Calculated properties

We ran ωB97M-V/SMD//B3LYP-D4 with no outer waters on [Ga(C6H5N3)(OH)(H2O)4]²⁺ in aqueous solution (octahedral, singlet, ligand bound by 1 ring N, protonated at ring N; ligand, in any protonation state: benzotriazole) and found that its Wiberg bond order of the Ga–N(ring) bond is 0.43, its WBI(Ga–OH) is 0.68, its lowest Ga–H2O bond order (Wiberg) is 0.34 and its greatest Ga–O_w Wiberg index among the water ligands is 0.36.